Calculated properties

At the LAK on r²SCAN geometries level, an O atom (bonded to 1 Ga and 3 Zn; 3.66 Å from the defect) at an O vacancy holding one H (charge -1; as H on metal; the missing O was bonded to 4 Zn; nearest metals Zn at 1.6 Å, Zn at 1.8 Å, Zn at 1.9 Å, Zn at 2.1 Å and Zn at 2.9 Å) in amorphous Ga-Zn oxide (Ga:Zn = 1:2) (remark: such values missed their lab check; a learned potential made the glass; it may ionize in a larger cell; metals trap two of the electrons, and in HSE06 such forms are almost never as stable as charge +1) shows a quadrupole coupling C_Q of ¹⁷O of -3.71 MHz.
At the transition-state theory on r²SCAN+rVV10 level, the reaction Si-O + NH3 → Si-NH2 + H-O of one molecule with one Si-O bond in OSG (SiCOH) with two methyl groups per three Si atoms (modeled as Si27C18O45H54) (scission of a representative 1.61 Å bond, with 4 O around the attacked silicon and 2 Si subtending 145° at the leaving oxygen) (remark: not checked against measurements; the glass is a bond-switching model; may be several orders of magnitude too high; no tunnelling or back reaction) shows a log10 of the rate constant in s⁻¹ (once the molecule is beside the bond, 25 °C) of -21.2 and a log10 of the rate per bond in s⁻¹ (in equilibrium with the gas at 1 bar, 25 °C) of -21.8.
At the r²SCAN+rVV10 level, wurtzite AlN with Mg on 16.7% of the cation sites and Zr on 16.7% of the cation sites ((0001) film at +1% biaxial strain, one quasi-random Al32Mg8Zr8N48 cell) shows a mean Born effective charge of N (perpendicular to c) of -2.69 e and a mean Born effective charge of N (along c) of -2.89 e.
According to HSE06 on r²SCAN geometries, a Ga atom (bonded to 4 O; to 5 O without the defect; 2.32 Å from the defect) at an O vacancy holding one H (charge +1; as H on metal; the missing O was bonded to 3 Ga; nearest metals Ga at 1.8 Å, Ga at 2.0 Å, Ga at 2.3 Å, Zn at 3.2 Å and Ga at 3.3 Å) in gallium zinc oxide (amorphous, 2 Ga per 1 Zn) (remark: such values missed their lab check; a learned potential made the glass) has a quadrupole coupling C_Q of ⁷¹Ga of -13.5 MHz.
According to rev-vdW-DF2, CoCp(CO) adsorbed on Co(0001) has a net Bader charge on the adsorbate of -0.46 e, a work function change on adsorption (one adsorbate per 0.85 nm²) of -0.77 eV and a highest harmonic wavenumber of the adsorbate of 3153 cm-1.
At the HSE06-D3//r²SCAN+rVV10 level, CO adsorbed on bare β-Ga2O3(010) (coverage 0.73 per nm², intact) (remark: the surface is metastable, as it has a lower form; a bond of the surface opens) shows an adsorption energy (negative if bound) of -1.52 eV.
At the r²SCAN+rVV10 level, La-doped layered hexagonal Al0.67Sc0.33N (12.5% of cation sites, layers held flat) (unstressed, disorder represented by a single Al26Sc16La6N48 quasirandom cell) shows a volume per cation site of 24.44 Å³ and a c/a ratio of 1.216.
According to DFT-PBEsol, non-polar orthorhombic (Pbcn) Hf0.5Zr0.5O2 with Sc on 12.5% of the cation sites and Nb on 12.5% of the cation sites (stress-free, one quasi-random Hf12Zr12Sc4Nb4O64 cell) (remark: not checked against measurements) has a shortest edge of the pseudocubic cell of 4.903 Å, a middle edge of the pseudocubic cell of 5.181 Å and a longest edge of the pseudocubic cell of 5.697 Å.
At the rev-vdW-DF2 level, CH3CH* → CH2CH* + H* on W(110) shows a C-H distance in the transition state (breaking bond) of 1.54 Å, a magnitude of the transition state's imaginary frequency (rigid slab) of 932 cm-1, a net Bader charge on the adsorbate in the transition state of -0.94 e and a zero-point correction to the forward barrier of -0.11 eV.
At the rev-vdW-DF2 level, substitutional As at a site 2.1 Å below the Cu(111) surface shows a height of As above the clean surface's top atoms of -2.07 Å, a displacement of As from the lattice site of 0.02 Å, a distance from As to the nearest Cu of 2.58 Å, a Bader charge of As of -0.21 e and a largest displacement of a host atom of 0.11 Å.
According to DFT-r2SCAN, the O_Si defect in silicon (charge 0, C2v symmetry, atom: the defect's O, with 2 Si as neighbours) has a single-atom (Einstein) wavenumber (stiffest axis, with all other atoms held) of 757 cm-1, a single-atom (Einstein) wavenumber (middle axis, with all other atoms held) of 298 cm-1 and a single-atom (Einstein) wavenumber (softest axis, with all other atoms held) of 210 cm-1.
At the DFT-r2SCAN level, an O atom (bonded to 1 In, 1 Ga and 2 Zn; 3.21 Å from the defect) at an O vacancy holding two H (charge +2; as one H on metal and a hydroxyl; the missing O was bonded to 3 In and 1 Ga; nearest metals Ga at 1.9 Å, In at 2.3 Å, In at 2.4 Å, In at 2.6 Å and In at 3.5 Å) in amorphous InGaZnO4 of low density (5.53 g/cm³) (remark: such values missed their lab check; a learned potential made the glass; includes a lasting rearrangement of the glass) shows a quadrupole coupling C_Q of ¹⁷O of 1.64 MHz and a field-gradient asymmetry η of 0.64.
At the r²SCAN + Landauer transport level, the Σ19 (532)[-111] symmetric tilt grain boundary in fcc Rh (remark: this method missed its lab check) shows a specific resistance of 0.437 fΩ m², a mean electron reflection probability of 50.2 % and a Landauer conductance per area of 1.150 ×10¹⁵ S/m².
According to ωB97M-V//ωB97X-D3(BJ), gaseous iBu⁻ (anion of: isobutyl radical) has a ground-state spin multiplicity of 1.
According to scalar-relativistic CCSD(T), a pair of neutral Fe and Cs atoms in vacuum (ΔE = E_pair − ΣE_atom, lowest electronic state identified) (remark: not checked against measurements) has an interaction energy (0.9 Å apart) of 256.6 eV, an interaction energy (1 Å apart) of 158.6 eV, an interaction energy (1.1 Å apart) of 100.9 eV, an interaction energy (1.2 Å apart) of 66.29 eV, an interaction energy (1.3 Å apart) of 43.01 eV and an interaction energy (1.4 Å apart) of 28.12 eV.
According to rev-vdW-DF2, SiF4 adsorbed on Ni/Si-terminated NiSi(111) has a zero-point energy change on adsorption of 0.02 eV, a net Bader charge on the adsorbate of -0.06 e, a work function change on adsorption (one adsorbate per 1.16 nm²) of -0.03 eV and a highest harmonic wavenumber of the adsorbate of 983 cm-1.